DFT results

| crystal | symmetry | system | method | remark | valence band maximum below the vacuum level [eV] |
|---|---|---|---|---|---|
| rhombohedral As2Se3 | No. 166 | nanosheet, 1 layer | HSE06 | - | 5.64 |
| rhombohedral As3Ga5P2 (11-20) | No. 160 | 7.9 Å film | PBEsol | - | 5.11 |
| Hf3ZrSe4Te3S | - | sheet | HSEsol | doubtful: the step to a band edge, which was taken from another method's bands, may not hold here | 5.12 |
| Bi2PCl2I | Pmn21 | sheet, 2 layers | LDA | - | 5.33 |
| rhombohedral Al4GaP3Sb2 (11-20) | No. 160 | 8.1 Å film | HSE06 | - | 5.50 |
| BeSnP2 | - | (110) film, about 10 Å thick (on the ordered crystal's own axes), with Sb for the outermost P | PBEsol | - | 4.64 |
| NaNO2 | Imm2 | (010) surface, 8.1 Å film | r2SCAN | - | 6.53 |
| rhombohedral BrKO3 (11-20) | No. 160 | 17.8 Å film | HSE06 | doubtful: the run may have ended in a false, metastable or unconverged electronic or spin state | 7.32 |
| monoclinic Ge2N4Si (010) | No. 11 | 7.6 Å film | PBEsol | - | 5.94 |
| InI | Cmcm | (001) surface, 4.7 Å film | HSE06@PBE | - | 5.73 |
| rhombohedral CdMgS2 (11-20) | No. 160 | 8.1 Å film | PBEsol | - | 6.30 |
| Sb4Se5S | - | sheet | PBEsol | - | 5.68 |
| CdZnCl4 | C2/m | sheet, 3 layers | HSE06@PBE | - | 8.75 |
| rhombohedral AlAsGaSb (11-20) | No. 160 | 8.4 Å film | LDA | - | 5.01 |
| BaAl2Si2 | Pnma | (010) surface, 8.5 Å film | WC | - | 3.38 |
| beta-GaInO3 (100) | - | 12.7 Å film | TPSS | - | 6.69 |